Calculated properties

PdF4(110) [Fdd2]/AgCd2GaS4(110) [Pmn21] junction
functional: r²SCAN+rVV10
work of separation: 1.56 J/m2
shortest distance across the interface: 1.65 Å
interface dipole Δ: 3.44 eV

Ta5B6/3C-SiC(100) Schottky contact
functional: r2SCAN
interface energy per unit area: 1.81 J/m2